First-principles data

Pd diffusion along the coincidence-site-lattice interface between Cu(111) and Ru(0001) (13:12 interface supercell, azimuthal rotation 16.1°, misfit strain of -2.7% and -2.7% taken up by Ru) was studied in RPBE (remark: the same calculation in r2SCAN missed its lab check; an idealized interface), where its migration energy of the substitutional palladium–copper vacancy complex along [-101] equals 0.75 eV and its migration energy of the substitutional palladium–copper vacancy complex along [1-21] equals 0.75 eV.